Calculated properties

Calculations on Ir5RhSi4 [C2/m] ((001) in-plane biaxial strain of +3.6%) with HSE06 (remark: without LO-TO splitting) yield a top optical phonon of 452 cm⁻¹.

Calculations on AuNiTe [F-43m] with WC (remark: without LO-TO splitting) yield a top optical phonon of 183 cm⁻¹.

Calculations on Cu2F6Sr [P-31m] with PBEsol (remark: without LO-TO splitting) yield a top optical phonon of 429 cm⁻¹.

With PBEsol, we obtain for F3MoO3Rb3 [R3] (remark: without LO-TO splitting) a top optical phonon of 885 cm⁻¹.

With PET-OMat-S+D3(BJ) (machine-learned potential), we obtain for ClH2I3Lu2 [P3m1] (remark: without LO-TO splitting) a top optical phonon of 1034 cm⁻¹.

With r2SCAN, we obtain for C4Ti2V3 [C2/m] (remark: without LO-TO splitting) a top optical phonon of 747 cm⁻¹.

Calculations on GeNSc2 [P63/mmc] with MACE-MPA-0 (machine-learned potential) (remark: without LO-TO splitting) yield a top optical phonon of 414 cm⁻¹.

Calculations on C5Si4Zr [P3m1] with r2SCAN (remark: without LO-TO splitting) yield a top optical phonon of 902 cm⁻¹.

With PBEsol, we obtain for Ga4HgP4S [R3m] (remark: without LO-TO splitting) a top optical phonon of 379 cm⁻¹.

Calculations on anti-Ruddlesden-Popper Ca4OP2 with PET-OMAD-S (machine-learned potential) (remark: without LO-TO splitting) yield a top optical phonon of 461 cm⁻¹.

Calculations on TiV [Imma] with PET-OMat-S (machine-learned potential) (remark: without LO-TO splitting) yield a top optical phonon of 275 cm⁻¹.

Calculations on Cs2LiNaS2 [P-4m2] with PET-OMat-S (machine-learned potential) (remark: without LO-TO splitting) yield a top optical phonon of 281 cm⁻¹.

With PET-OMat-S (machine-learned potential), we obtain for Al4As3GaSb2 [R3m] (remark: without LO-TO splitting) a top optical phonon of 362 cm⁻¹.

Calculations on B4VZr2 [Immm] ((001) in-plane biaxial strain of -1.2%) with PET-OMAD-S (machine-learned potential) (remark: without LO-TO splitting) yield a top optical phonon of 899 cm⁻¹.

With PBEsol, we obtain for ordered Ga0.5Al0.5N [R-3m] (P = 3 GPa) (remark: without LO-TO splitting) a top optical phonon of 694 cm⁻¹.

With PBEsol, we obtain for L10 IrV [P4/mmm] ((100) in-plane biaxial strain of +0.5%) (remark: without LO-TO splitting) a top optical phonon of 241 cm⁻¹.